Calculated properties

ordered SnS0.75Se0.5Te0.75 (P3m1, No. 156), neutral Se vacancy (V(Se)) (site 2 of 2), simulation box of 36 atoms by HSE06+D3(BJ) => electronic DOS in a window of about ±0.4 eV centered on the Fermi energy 0.144 states/eV per atom
SrPbBaBN3 (I4/mmm) by GGA-PBEsol => cell volume per atom 18.5 Å³/atom
ScRuRh2B (P4/mmm, No. 123), neutral Ru vacancy (V(Ru)), simulation box of 30 atoms by r2SCAN meta-GGA => electronic DOS in a window of about ±0.4 eV centered on the Fermi energy 0.612 states/eV per atom
ZnTe (P6422), Ti substituting for Zn, 1 in 12 by GW (G₀W₀@r²SCAN) (remark: doubtful: the run may have ended in a false, metastable or unconverged electronic or spin state) => calculated largest gap near EF 1.051 eV, calculated energy gap between occupied and unoccupied states 0.110 eV [experimental value: undoped ZnTe (cubic, F-43m): band gap = 2.25 eV (300 K)]
ScNbO4 (C2/c, No. 15), (1 1 0) surface, film thickness 9.0 Å by vdW-DF2 => E_vac − E_VBM 6.24 eV
HfZrW4 (F-43m) by optB88-vdW => enthalpy of formation -0.17 eV per atom
TaMo4CN4 (P3m1, No. 156), neutral Ta antisite on the Mo site (Ta(Mo)) (site 1 of 4), relative to the pure elements, supercell of 40 atoms by r2SCAN meta-GGA => energy of formation -2.09 eV
Ge2O3, O-site Se (Se(O)) in a sheet, sublattice concentration 1/18 by GGA-PBEsol => substitution energy 3.27 eV
AuSb2S2 (P-1, No. 2), Au-site Zn (Zn(Au)), sublattice concentration 1/6 by r²SCAN+rVV10 => electronic DOS in a window of about ±0.4 eV centered on the Fermi energy 0.205 states/eV per atom
Mo2Si3C5 (Imm2, No. 44) by PET-MAD-S 1.6 (machine-learned potential) => Hill-averaged shear modulus GH 80.40 GPa, Young's modulus (Voigt–Reuss–Hill average) 212.3 GPa, νH 0.320, aggregate compressional wave velocity VP 7.860 km/s, shear sound speed (polycrystalline) 4.042 km/s, Debye temperature from elastic constants 599.7 K
Y4RuIr (C2/c, No. 15), neutral Y vacancy (V(Y)) (12-fold site), relative to the pure elements, supercell of 24 atoms by DFT-LDA (remark: doubtful: it includes the strain energy of another functional's geometry) => energy of formation 2.88 eV
Sc8As3Te3Se (R-3m, No. 166), neutral native Te interstitial (Te(i)), simulation box of 30 atoms by SCAN+rVV10 => electronic DOS in a window of about ±0.4 eV centered on the Fermi energy 0.475 states/eV per atom
Ba5RhAu2 (Pbam, No. 55), (1 0 0) surface, film thickness 9.0 Å by HSE06 hybrid DFT (remark: doubtful: it includes the strain energy of another functional's geometry) => surface energy σ 0.23 J/m²
Mg2Ge (P-62m, No. 189) by HSE06 hybrid DFT => calculated bandgap 0.00 eV [experimental value: Mg2Ge (Fm-3m): band gap = 0.57 eV (0 K, indirect)]
VMo2TaS8 (Pmm2), neutral Mo vacancy (site 2 of 2), 24-atom cell, from the pure elements by GGA-PBEsol (remark: doubtful: it includes the strain energy of another functional's geometry) => energy of formation 5.22 eV
Ag2ZnSnS4 (I-4, No. 82) by HSE06 hybrid DFT => calculated largest gap near EF 1.668 eV, calculated energy gap between occupied and unoccupied states 1.668 eV
Co3Pd (P63/mmc), (0001) surface, 8.2 Å film by GGA-PBEsol => E_vac − EF 5.12 eV
HfRh6Ge3P (P-6m2, No. 187), Ge-site Sn (Sn(Ge)), sublattice concentration 1/9 by r2SCAN meta-GGA => electronic DOS in a window of about ±0.4 eV centered on the Fermi energy 0.441 states/eV per atom
Ti3Al (P63/mmc, No. 194), Ti-site As (As(Ti)), sublattice concentration 1/18 by BEEF-vdW => substitution energy -0.49 eV
AgGaS2 (Pmn21, No. 31), (1 0 0) surface, film thickness 3.9 Å by HSE06 hybrid DFT => E_vac − E_VBM 6.35 eV
CuInSeS (Cc, No. 9) by GGA-PBEsol => enthalpy of formation -0.46 eV per atom
AgZnVO4 (I-4, No. 82), (1 0 0) surface, film thickness 12.6 Å by DFT-LDA => E_vac − E_VBM 7.24 eV
wurtzite AlAs (P63mc, No. 186) by HISS => calculated bandgap 2.70 eV [experimental value: AlAs (F-43m): band gap = 2.16 eV (approximate)]
ordered Ga0.25Al0.75P0.75As0.25 (P3m1, No. 156), (11-20) surface, film thickness 5.8 Å by HSE06 hybrid DFT => calculated minimum direct energy gap 1.921 eV
RbNbCl6 (R-3, No. 148), (11-20) surface, film thickness 9.4 Å by HSE06 hybrid DFT => surface energy σ 0.01 J/m²
Ba3Au2In7 (C2/m, No. 12), neutral Ba vacancy (V(Ba)) (20-fold site), simulation box of 36 atoms by GGA-PBEsol => average outward relaxation of the first-neighbor shell around the defect -0.026 angstrom, largest displacement of a host atom 0.116 angstrom
BaYZn2Ge2 (P-3m1, No. 164) by GGA-PBEsol => cell volume per atom 22.9 Å³/atom
Ag2Cu3 (P42/m) by r2SCAN meta-GGA => a 5.988 angstrom, lattice parameter c 3.855 angstrom
VMnCo2 (Fm-3m, No. 225) by MACE-MPA-0 (machine-learned potential) => cell volume per atom 12.0 Å³/atom
AgZn4 (I4/mmm, No. 139), (1 0 1) surface, film thickness 8.2 Å by GGA-PBEsol => surface energy σ 0.92 J/m²
CuSiO3 (Pmma), P substituting for Si, 25% P by r²SCAN+D3(BJ) (remark: not the ground state) => total spin moment ms of the cell 3 μ_B, largest on-site spin moment 0.554 μ_B
Ga4NPAs2 (I-42m, No. 121), (1 0 0) surface, film thickness 5.3 Å by r2SCAN meta-GGA => E_vac − E_VBM 5.07 eV